At the WC level, the (1 0 0) facet of ZrTi2Nb6 (space group C2/m, no. 12) (9.6 Å thick) shows a N(E) within ~0.2 eV of E_F of 1.390 states/eV per atom.

According to r2SCAN meta-GGA, ordered Hf0.5Ti0.5GeO4 (space group Imm2, no. 44) has a lattice parameter a of 6.394 Å, a b lattice parameter of 6.499 Å and a c lattice constant of 6.025 Å.

According to r2SCAN meta-GGA, potassium substituting for cesium in CsZn4P3 (space group P4/mmm, no. 123) (1 out of 4) has a lattice parameter a of 4.049 Å, a c lattice constant of 10.31 Å, a mean distance between the dopant and its 20 nearest neighbours of 3.927 Å and a relative change in volume per atom of -1.443 %.

According to DFT (PBEsol), MnRuNiGa (space group F-43m) has a magnetic moment of 0.99 μB/atom.

According to r2SCAN meta-GGA, a neutral native strontium interstitial in SrRuAlO6 (space group P312, no. 149) (27-atom simulation cell, with respect to the elemental phases) has an E_form of -5.48 eV.

At the r²SCAN+D3(BJ)-ATM level, the (1 0 0) facet of Ba6PdAg5 (space group Cmmm, no. 65) (8.4 Å thick) shows a vacuum work function of 2.36 eV.

At the HSE06 hybrid DFT level, Ag3Cu4 (space group P1, no. 1) shows a N(E) within ~0.4 eV of E_F of 0.229 states/eV per atom.

At the r2SCAN meta-GGA level, Au8MgIn15 (space group F-43m, no. 216) shows a lattice parameter a of 13.09 Å.

According to HSE06 hybrid DFT, the (1 1 0) facet of Ti2VSn (space group P4/mmm, no. 123) (11.7 Å thick) has a theoretical electronic band gap of 0.00 eV.

According to HSE06 hybrid DFT, N substituting for O in Ra2YOsO6 (space group Fm-3m) (1 in 18) (remark: not the ground state; doubtful) has a theoretical largest E_g near the Fermi energy of 0.686 eV.

According to r2SCAN meta-GGA, tin substituting for gallium (site 3 of 3) in Mg2AgGa8 (space group Cmmm, no. 65) (1 out of 24) has a substitutional energy of 0.27 eV.

According to sX-LDA, an isolated sheet of Sn2PtS6 (space group R-3, no. 148) (2-layer slab) has a theoretical electronic band gap of 2.38 eV.

According to DFT (PBEsol), TaRu3Co2Al4 (space group Amm2, no. 38) has a bulk modulus K of 217 GPa.

According to DFT (PBEsol), the (0 1 0) facet of K2PbSSe (space group P2_1/m, no. 11) (8.6 Å thick) has a VBM depth below vacuum of 3.59 eV.

According to r2SCAN meta-GGA, neutral antisite indium on the phosphorus sublattice (next to 4 Al) in InAl5P6 (space group C222, no. 21) (periodic cell with 24 atoms) has an average nearest-neighbor outward relaxation at the defect site of 0.221 Å and a maximum host-atom displacement of 0.236 Å.

According to GAM, ordered Sn0.25Ge0.75 (space group R-3, no. 148) (remark: doubtful: it includes the strain energy of another functional's geometry) has a formation enthalpy of 0.24 eV atom⁻¹.

At the HSE06 hybrid DFT level, the (10-11) facet of Fe3AlGe (space group R-3m, no. 166) (12.6 Å thick) (remark: doubtful) shows a vacuum work function of 4.34 eV.

According to r²SCAN+SOC, the (10-10) facet of Y3Ag2Al (space group P-3m1, no. 164) (8.7 Å thick) has a vacuum work function of 2.99 eV.

At the DFT (PBEsol) level, NbPd2Al3 (space group P4/mmm, no. 123) shows a lowest zone-center optical phonon frequency (negative if imaginary) of 88.10 cm⁻¹.

At the HSE12s level, the (100) surface of Ni4Cu3Al (space group I4/mmm) (3.6 Å film) (remark: doubtful: it includes the strain energy of another functional's geometry) shows a surface energy σ of 1.79 J/m^2.

According to r²SCAN+D3(BJ), ZrPtSe2Te2 (space group P-3m1, no. 164) has a N(E) within ~0.4 eV of E_F of 0.291 states/eV per atom.

According to r²SCAN+D3(BJ)+SOC, neutral antisite scandium on the tin sublattice (next to 4 Sc and 8 Sn) in LaScSn6 (space group P4/mmm, no. 123) (periodic cell with 32 atoms) has a N(E) within ~0.4 eV of E_F of 0.542 states/eV per atom.

At the r2SCAN meta-GGA level, a neutral Pt vacancy (site 4 of 4) in YPt9Ga2 (space group P4/mmm) (24-atom cell, from the pure elements) shows an E_form of 1.12 eV.

According to r2SCAN meta-GGA, Cu substituting for Ni in PdNi4In (space group F-43m) (3.12% Cu) has a N(E) within ~0.4 eV of E_F of 1.070 states/eV per atom.

At the HSEsol level, the (10-10) facet of Mg2Tl (space group P-62m, no. 189) (7.0 Å thick) shows a vacuum work function of 3.96 eV.

According to MACE-MPA-0 (machine-learned potential), Hf2FeCoNi5 (space group P-1, no. 2) has a formation enthalpy of -0.39 eV atom⁻¹.

According to DFT (PBEsol), MgSc2Co (space group P4/mmm) has a lattice parameter a of 3.088 Å, a c lattice constant of 7.973 Å, a density ρ of 3.781 g cm⁻³, an avg. NN distance r_NN of 2.764 Å and a minimum atomic pair distance r_min of 2.656 Å.

According to r2SCAN meta-GGA, a neutral native oxygen interstitial in ZnB2CrO6 (space group R-3, no. 148) (periodic cell with 40 atoms) has a maximum host-atom displacement of 0.871 Å.

At the HSEsol level, the (010) surface of PtSbSe (space group Pmn21) (10.3 Å film) shows a theoretical electronic band gap of 0.00 eV.

According to DFT (PBEsol), neutral antisite platinum on the aluminum sublattice in HfPtAl (space group P31m, no. 157) (periodic cell with 27 atoms) has a N(E) within ~0.4 eV of E_F of 0.456 states/eV per atom.

At the r2SCAN meta-GGA level, a neutral Co-on-Al antisite in Co3Ga2Al (space group P4/mmm) (24-atom cell) (remark: doubtful) shows a N(E) within ~0.4 eV of E_F of 0.424 states/eV per atom, a spin polarization near the Fermi level of -2.42 %, a total magnetization of the cell of 5.682 Bohr magnetons and a largest single-site spin moment (m_max) of 2.198 Bohr magnetons.

According to r2SCAN meta-GGA, titanium substituting for niobium in FeNbGe2 (space group P4/nmm, no. 129) (1 out of 8) has a substitutional energy of -0.40 eV.